Crystal, Case, Functional, Remark, "Hf 4f7/2 binding energy (referenced to the vacuum level of the adsorbate-free surface, calibrated to one measured line) [eV]"
hydroxylated (-111) surface of monoclinic HfO2 with 2.3 terminal and 2.3 bridging OH groups per nm², "surface Hf atom (bonded to 6 O, and to I of the adsorbate; 1.6 Å below the adsorbate-free surface's top heavy atom; one of 3 alike) beside intact adsorbed HfI4, adsorbate coverage of 0.76 per nm²", PBEsol ΔSCF on r2SCAN+rVV10 geometries, "its lab check passed, but had no case like this; its calibration, in a metal, may not carry over; at best metastable, as a reacted form is lower; a bond of the surface opens; less sure for a transition metal in a compound", 21.12